First-principles data

Calculations on the reaction O-H* + Ti(OMe)4 → O-Ti(OMe)3* + MeOH (first ligand exchange) on hydroxylated α-Al2O3(0001), with 15.3 bridging OH per nm² (1.37 nm² cell) with r2SCAN+rVV10 yield a position of the slab's highest filled level on the vacuum scale prior to the reaction step of -5.57 eV, a slab ε_LUMO referenced to the vacuum level (before reaction) of -0.60 eV and a change in outward dipole moment per cell from the initial surface to the transition state of -0.31 e Å.
Calculations on the reaction O-H* + GeCl4 + NH3 → O-GeCl3* + NH3·HCl (first ligand exchange) on α-cristobalite SiO₂(101) surface with 4.9 single silanol groups/nm² (1.63 nm² cell) with r2SCAN+rVV10 yield a position of the slab's highest filled level on the vacuum scale prior to the reaction step of -8.31 eV and a slab ε_LUMO referenced to the vacuum level (before reaction) of -1.60 eV.
With r2SCAN+rVV10, we obtain for the etch step (*Ge)(*GeH)2GeH + H(g) → Ge-H-Ge, with the radical bridging the two atoms whose bond has parted (H• breaking the Ge-Ge chain bond) on Ge(110), with one H on each top Ge atom (1.36 nm² cell) (remark: its k-points omit Γ, so the gap may be too wide) a vacuum-referenced highest occupied eigenvalue of the slab prior to the step of -4.97 eV, a position of the slab's lowest empty level prior to reaction, with the vacuum level set to zero of -2.84 eV, a highest occupied energy level of the slab relative to vacuum after the reaction step and removal of any gaseous product of -4.22 eV and a lowest unoccupied orbital energy ε_LUMO of the slab relative to E_vac (post-step, any volatile product removed) of -3.50 eV.
With r2SCAN+rVV10, we obtain for the etch step (*GeH)(*Si)2Si(OH) + H2O(g) + H2O(g) → (*GeH)(*Si)Si(OH)2 + *SiH + H2O(g) (H2O breaking the Si-Si back bond, with a second H2O as the proton's relay) on Si0.5Ge0.5(100), with OH on each dimer's Si and H on its Ge, on alternate sides of the row (at the Si that starts bonded to O at 1.66, Si at 2.35, Si at 2.36 and Ge at 2.47 Å, whose 2.36 Å bond breaks, 1.22 nm² cell) (remark: its k-points omit Γ, so the gap may be too wide; one random arrangement of the alloy) a vacuum-referenced highest occupied eigenvalue of the slab prior to the step of -4.73 eV, a position of the slab's lowest empty level prior to reaction, with the vacuum level set to zero of -3.24 eV and a highest occupied energy level of the slab relative to vacuum after the reaction step and removal of any gaseous product of -4.74 eV.